Computed values

| Crystal | System | Theory | Remark | Result |
|---|---|---|---|---|
| N-terminated rock-salt TiN(111) / C11b MoSi2(110) junction | lower crystal first, 7:3 ratio of surface cells, max. strain 0.6%, 19° between close-packed directions of adjacent crystals | r2SCAN | an idealized interface | interlayer spacing (between the lower TiN and the upper MoSi2) 1.66 Å; shortest N-Si nearest-neighbor distance from the bottom TiN to the top MoSi2 1.82 Å; shortest N-Mo nearest-neighbor distance from the bottom TiN to the top MoSi2 2.11 Å; shortest Ti-Si nearest-neighbor distance from the bottom TiN to the top MoSi2 2.98 Å; shortest Ti-Mo nearest-neighbor distance from the bottom TiN to the top MoSi2 2.80 Å |
| (0001)-oriented β-Si3N4 with a mixed surface termination of F (6.0 per nm²) and NH (6.0 per nm²) | reaction Si* + F* + Ga(NMe2)3(g) → Si(NMe2)* + GaF(NMe2)2(g) at a top Si atom (originally bonded to 3 N and 1 F), surface unit cell of 1.50 nm² | RPBE//r²SCAN+rVV10 | not checked against measurements | reaction energy of ligand uptake 0.61 eV |
| gas-phase reaction of Ga(NCO) with a free electron to produce Ga and the NCO⁻ anion | - | B2GP-PLYP-D3(BJ)//ωB97X-D3(BJ) | not checked against measurements | minimum energy thermochemically required for the reaction at 0 K 1.18 eV |
| W(110) with a terrace Cl density of 3.5 per nm² | etch step *WCl5 + *Cl → WCl6(g) (the W is an adatom, and takes Cl from the terrace), surface unit cell of 1.13 nm² | r²SCAN+rVV10 | not checked against measurements | ΔE_rxn (to separated products) 7.72 eV |
| p(2×2)-reconstructed Si(100) (initially bare, buckled dimers) after an uptake of 10.2 Cl atoms nm⁻² | one impact of a neutral 25 eV Ar atom, incident along the normal, aimed at a point 0.1 Å from the middle of the widest gap between the top atoms, on a line that passes 0.29 Å from Cl 1.1 Å below the top and 0.60 Å from Si 3.0 Å below the top, slab at 0 K, depths below the host's highest atom, negative above it | r²SCAN molecular dynamics | one trajectory, not a mean | E_kin,proj(t = 1.2 fs) 25.01 eV; E_kin,proj(t = 7.1 fs) 24.93 eV; E_kin,proj(t = 13.1 fs) 23.84 eV; E_kin,proj(t = 19.4 fs) 16.99 eV; E_kin,proj(t = 24.2 fs) 7.04 eV; E_kin,proj(t = 34.3 fs) 0.99 eV |
| amorphous indium gallium zinc oxide with an atomic ratio of In:Ga:Zn = 2:1:3 | Zn atom (neighbours O at 1.92, 1.95, 2.01 and 2.10 Å; H at 1.74 Å; nearest metal Zn at 2.64 Å; 1.74 Å from the defect) at interstitial H (charge 0; as H on metal; nearest metals Zn at 1.6 Å, Zn at 1.7 Å, Zn at 1.9 Å, Zn at 3.2 Å and Zn at 3.2 Å) | HSE06 on r²SCAN geometries | a learned potential made the glass; the structure isn't a minimum in HSE06; the isotropic part lacks core polarization; this form is never the stable one in HSE06 | A_iso(⁶⁷Zn) -55.4 MHz; ⁶⁷Zn HFC tensor principal value of least magnitude -47.7 MHz; ⁶⁷Zn hyperfine tensor eigenvalue of second-largest magnitude -48.9 MHz; principal ⁶⁷Zn HFCC (largest in magnitude) -69.5 MHz |
| amorphous Ga-Zn oxide (Ga:Zn = 5:1) | O atom (neighbours Ga at 1.85 Å (which has 4 O), Ga at 1.86 Å (4 O), Ga at 1.92 Å (4 O); 2.78 Å from the defect) at an O vacancy holding one H (charge +1; as H on metal; the missing O was bonded to 2 Ga and 2 Zn; nearest metals Ga at 1.9 Å, Zn at 2.0 Å, Zn at 2.3 Å, Ga at 2.4 Å and Ga at 3.2 Å) | r2SCAN | such values missed their lab check; a learned potential made the glass | ¹⁷O quadrupole coupling C_Q (eQV_zz/h) 5.94 MHz; quadrupolar asymmetry parameter η_Q 0.54 |
| aqueous-phase [WOF4(OH)]− | octahedral structure, 2S + 1 = 1 | ωB97M-V/SMD//B3LYP-D4 with no outer waters | - | highest occupied MO energy -11.890 eV; LUMO energy level (E_LUMO, potentially a diffuse state) -0.268 eV; gas-to-solution transfer energy (continuum solvent model) -227.3 kJ/mol; dipole moment (origin at the center of mass) 3.23 D |
| perovskite CaTiO3:Ga,F (1 Ga_Ti + 1 F_O per 8 f.u.) | space group P1, fully optimized lattice, most stable atomic arrangement found | r²SCAN+rVV10 | not checked against measurements | max. O displacement from ideal site 0.52 Å; max. F displacement from ideal site 0.51 Å |
| monoclinic Ga2O3 | nitrogen–hydrogen complex (N_O–H_i), charge 0, at a 3-fold site of O, Cs symmetry, local vibrational mode: the 2nd highest of 3, a bend or wag of H across its bond to N | r2SCAN | - | fraction of the mode's kinetic energy localized on the defect's H atom 0.94; fraction of the mode's kinetic energy localized on the defect's N atom 0.05 |
| gaseous BOCl2 | name: dichlorooxoboron | binary-encounter-Bethe (BEB) theory on Hartree-Fock orbitals with an ωB97M-V threshold | not checked against measurements; its ionization threshold is unsure | total electron-impact ionization cross section at 15 eV 0.546 Å²; total electron-impact ionization cross section at 20 eV 2.29 Å²; total electron-impact ionization cross section at 30 eV 5.10 Å²; total electron-impact ionization cross section at 50 eV 7.61 Å²; total electron-impact ionization cross section at 70 eV 8.26 Å²; total electron-impact ionization cross section at 100 eV 8.17 Å² |
| gas-phase ion-pair formation e⁻ + Rh(CO)(PMe3) → Rh(CO)⁻ + PMe3⁺ + e⁻ | - | ωB97M-V//ωB97X-D3(BJ) | not checked against measurements; far from the other functionals | minimum energy thermochemically required for the reaction at 0 K 8.64 eV |
| bare α-Al2O3(0001) | F atom (bonded to C; F-C 1.33 Å; one of 3 alike) of intact adsorbed hexafluorobutadiene, coverage 0.73 per nm² | r²SCAN ΔSCF on r²SCAN+rVV10 geometries | not checked against measurements | shift in fluorine 1s binding energy from that of fluorine bonded to carbon at a distance of 1.31 Å in C4F6 vapour -2.49 eV; initial-state part of the F 1s shift (relative to F bonded to C in gaseous C4F6, 1.31 Å from its heavy neighbour) -1.49 eV; final-state (screening) part of the F 1s shift (relative to F bonded to C in gaseous C4F6, 1.31 Å from its heavy neighbour) -1.00 eV |
| gas-phase reaction BH2N(C(CH3)(NCH3))(CH3) → CH3NC(CH3)NCH2 + BH3 | - | ωB97M-V//PBE0-D3(BJ) | not checked against measurements | reaction enthalpy at 298 K 265.9 kJ/mol |
| gas-phase reaction HO2⁻ → OH⁻ + O | parent molecule: hydroperoxyl radical | ωB97M-V//ωB97X-D3(BJ) | not checked against measurements | dissociation energy at 0 K 2.08 eV |
| orthorhombic Hf0.5Zr0.5O2(100) on amorphous SiO2 | Si atom (bonded to 4 O at 1.58 to 1.61 Å; 5.9 Å into the amorphous SiO2 from the interface) in a stack | PBEsol ΔSCF on HSE06 geometries | atoms' shifts narrowly missed their lab check; one small model of the interface; the alloy is an ordered stand-in; the frozen core made Si's shifts 12% too large in test molecules | silicon 2p binding energy minus its average over the interior of the amorphous SiO2 layer 0.03 eV; Si 2p XPS shift (initial-state part, referenced to the average peak position inside the amorphous SiO2 film) -0.04 eV; final-state term of ΔE_B(Si 2p) relative to the mean line inside the a-SiO2 0.07 eV |